Computed values

According to r²SCAN, the ZnTaSbO6(100) surface (P4_2nm) has a surface energy of 1.21 J/m2.

At the r²SCAN level, AgMgAuHfO4 (Pmma) shows a formation energy of -2.20 eV/atom.

At the r²SCAN level, BaSmPt4 (F-43m) shows a bulk modulus of 141 GPa.

At the r²SCAN+rVV10 level, the Cs2BaO2(0001) surface (R-3m) shows a semilocal ionisation energy of 1.60 eV and a semilocal electron affinity of -0.06 eV.

According to HSE06, CsTa3O6 (R-3) has a calculated band gap of 1.03 eV.

At the r²SCAN level, MgGe(BO3)2 (R-3) shows a density of 4.10 g/cm³, an energy above competing phases of -3 meV/atom and a cohesive energy of 5.98 eV/atom.

At the r²SCAN level, DyPaO4 (R-3m) shows a bulk modulus of 206 GPa.

At the r²SCAN level, Hf2Zr2Hg2C3 (P-3m1) shows a density of 11.26 g/cm³, an energy above competing phases of 13 meV/atom, a cohesive energy of 6.14 eV/atom and a states at Fermi level of 0.30 per eV per atom.

At the G0W0@r²SCAN level, Y7Bi3O10Cl10 (Pm) (start: r²SCAN) shows a least direct gap by G0W0 from r2SCAN of 5.72 eV and an excess of the least direct gap over the band gap by G0W0 from r2SCAN of 0.01 eV.

At the r²SCAN+U level, PbV2O7 (P6_3/m) shows a volume of 17.6 Å³/atom.

According to r²SCAN, LaTaNi2Si2 (P63/mmc) has a mean energy of a set of vacancies of 2.29 eV.

According to r²SCAN, Ti3Ni4Si4 (Immm) has a magnetic moment of 0.00 μB/atom.

According to r²SCAN+U, with faces that a learned potential relaxed and DFT didn't, ZnNi12O6(OH)10F4 (C2/m) (face: (3 1 2)) has a formation energy of a 5 nm particle, from slabs that a learned potential relaxed and DFT didn't of -1.319 eV per atom.

At the r²SCAN level, BaSrW2O8 (I-4) shows a bulk modulus of 68 GPa.

At the r²SCAN level, the SnTa4O11(11-20) surface (P6_322) shows an ionization potential of 7.10 eV.

According to HSE06, B2 CoAl (Pm-3m) has a calculated band gap of 0.00 eV. As measured, it has a band gap of 0 eV (metallic, no gap).

At the r²SCAN level, Tl3Nb4O12 (R-3m) shows a bulk modulus of 118 GPa.

At the r²SCAN level, the SrV3O9(010) surface (C222_1) shows an adsorption energy of H2O on a metal or metalloid ion of -0.85 eV.

According to r²SCAN, Na3Ru4O12 (R-3) has a largest atomic moment of 1.15 μB, a magnetisation of 0.00 T, a size of the spin polarisation at Fermi level of 9 % and a lead of parallel spins over the best other order of -157 meV per magnetic atom.

At the DD-r²SCANH with spin-orbit coupling level, Sr4Cu(AsO4)3 (I-42d) shows an excess of the least direct gap over the band gap by DD-r2SCANH of 0.00 eV.

According to r²SCAN, Zr6B4AsN3 (P-6m2) has a density of 6.78 g/cm³, an energy above competing phases of 126 meV/atom, a cohesive energy of 6.80 eV/atom and a states at Fermi level of 0.26 per eV per atom.

According to r²SCAN, AgZnF4 (P2_1/c) has a volume of 12.9 Å³/atom.

At the r²SCAN+rVV10 level, PdTe4 (Pmna) shows a formation energy of -0.14 eV/atom.

According to r²SCAN, HfMoB2C (P-6m2) has a density of 10.16 g/cm³, an energy above competing phases of 194 meV/atom, a cohesive energy of 6.95 eV/atom and a states at Fermi level of 0.45 per eV per atom.